Computed values

Ge2 Ir1 Pd2 Si1 Ti3 [Amm2, orthorhombic]; MS-B86bl; formation energy from the elements: -0.83 eV/atom